First-principles data

Task: estimate the transition-state theory on HSE06-D3(BJ)//r2SCAN+rVV10 result for the reaction O-H* + HfCl4 → O-HfCl3* + HCl (first ligand exchange) on 4H-SiC(0001), with one OH on each top Si atom (0.98 nm² simulation cell) (remark: r2SCAN+rVV10 missed its lab check on barriers; on the hexagonally stacked one of this polytype's two terraces).
Answer: log10 k_ads→TS (k in s⁻¹) at 100 °C 9.3, log10 k_ads→TS (k in s⁻¹) at 200 °C 9.9, log10 k_ads→TS (k in s⁻¹) at 300 °C 10.4 and log10 k_ads→TS (k in s⁻¹) at 400 °C 10.7

Task: estimate the HSE06-D3(BJ)//r2SCAN+rVV10 result for the etch reaction CuCl2(s) + Hhfac(g) → CuCl(hfac)(g) + HCl(g) of CuCl2 (bulk) (C2/m) (remark: only r2SCAN+rVV10 has a lab check's verdict).
Answer: overall reaction energy per atom removed 1.76 eV

Task: estimate the r2SCAN-D4//ωB97X-D3(BJ) result for the gas-phase dissociative electron attachment e⁻ + Se(NH2)(OiPr) → Se(OiPr)⁻ + NH2 (remark: not checked against measurements).
Answer: thermochemical threshold at 0 K 0.67 eV

Q: What does r2SCAN + defect scattering theory give for Al6Re (Cmcm) (remark: not checked against measurements; this defect holds the excess only above a site fraction of about 3e-08 at 400 °C; only the initial slope, as a whole at.% may add far less; may not be converged with the cell's size)?
A: The ρ0 per at.% excess Al (dilute limit, Al_Re antisites) is 148 uOhm cm.

Q: What does r2SCAN+rVV10 give for Pca2₁ ZrO2 with 6.25% Er on cation sites, compensated by vacancies on 1.56% of O sites ((001) layer strained biaxially by -2%, random alloy modelled by a single Zr30Er2O63 SQS, no domain walls, long axis as 1 and polarization direction as 3, fluorite taken as the nonpolar reference)?
A: The clamped-ion C33 is 436 GPa.

Q: What does r2SCAN+rVV10//rev-vdW-DF2 give for the formation of AlH* and N(CH3)3* from AlH(N(CH3)3)* on the (110)-oriented W surface (remark: the same calculation in rev-vdW-DF2 missed its lab check)?
A: The forward activation barrier from the adsorbed reactant is 1.30 eV.

Task: estimate the r2SCAN meta-GGA result for an O atom (bonded to 4 Zn; 3.44 Å from the defect) at interstitial H (charge +1; as a hydroxyl; nearest metals Zn at 2.6 Å, Zn at 2.7 Å, Zn at 2.8 Å, Zn at 3.0 Å and Zn at 3.0 Å) in amorphous Ga-Zn oxide (Ga:Zn = 1:5) (remark: not checked against measurements; a learned potential made the glass; includes a lasting rearrangement of the glass; without the cell's charged background, about 0.2 eV higher per unit of positive charge; with the core hole its sign may differ).
Answer: ΔEB(O 1s, initial state) with respect to the pristine-film O average 0.11 eV and initial-state contribution to the O 1s binding energy shift, referenced to the same atom with no defect present 0.12 eV

Task: estimate the ωB97M-V//ωB97X-D3(BJ) result for the gas-phase dissociation SiH2Et2⁺ → SiHEt2 + H⁺ (remark: not checked against measurements).
Answer: D(0 K) 8.18 eV